DFT results

diffusion of the interstitial N along the coincidence interface of NiAl(110) with N-terminated wurtzite AlN(000-1), surface cell ratio 8:11, misorientation 12.4°, ε1 = 3.7% and ε2 = -2.7% in AlN by GGA-PBEsol (remark: the same calculation in r2SCAN missed its lab check; an idealized interface) → defect segregation energy with respect to bulk NiAl (negative = bound) -2.01 eV
diffusion of the pair of substitutional Nb and a vacancy on Ni sites along the Σ3 (112)[1-10] symmetric tilt grain boundary in CsCl-type NiAl by r²SCAN (remark: not checked against measurements) → defect segregation energy with respect to bulk NiAl (negative = bound) -0.87 eV